## PdAu [#221]
HSE12s results
calculated band gap: 0.0 eV